{"compound": "AuGeAs2", "space_group": "C2/m", "method": "r2SCAN meta-GGA", "volume [Å³/atom]": 20.2}
{"compound": "Ge3Si4", "space_group": "R-3m", "method": "PET-MAD-S 1.6 (machine-learned potential)", "mean lattice thermal conductivity at 300 K [W/(m K)]": 70.59, "lattice thermal conductivity across the c axis at 300 K [W/(m K)]": 77.94, "lattice thermal conductivity along the c axis at 300 K [W/(m K)]": 55.88, "mean lattice thermal conductivity at 300 K with a single isotope of each element [W/(m K)]": 82.23}
{"compound": "InGaAl2N4", "space_group": "R-3m", "system": "+1% biaxial strain in the (0001) plane", "method": "HSE06 hybrid DFT", "calculated smallest direct gap [eV]": 3.626}
{"compound": "InAl2BN4", "space_group": "P-42m", "system": "+3% biaxial strain in the (001) plane", "method": "r2SCAN meta-GGA", "energy relative to the unstrained cell [meV/atom]": 18.07, "mean in-plane stress, positive in tension [GPa]": 9.235}
{"compound": "AuGaS2", "space_group": "I-42d", "method": "HSE06 hybrid DFT", "formation energy [eV/atom]": -0.45}
{"compound": "RuPt", "space_group": "P4/mmm", "method": "AM05", "density of states within about 0.2 eV of the Fermi level [states/eV per atom]": 1.350, "mean Fermi velocity [10⁵ m/s]": 4.945}
{"compound": "Ca4AuGa", "space_group": "P4/mmm", "system": "on the lattice of Sr4AuGa", "method": "r2SCAN meta-GGA", "resistivity at 300 K [μΩ cm]": 34.5}
{"compound": "Rb2LiScF6", "space_group": "Fm-3m", "method": "r2SCAN meta-GGA", "calculated band gap [eV]": 7.58}